Formula  Symmetry  Theory  Calculated band gap [eV]
Cu₄MnSe₄  I4̄2m, #121  HSEsol  0.00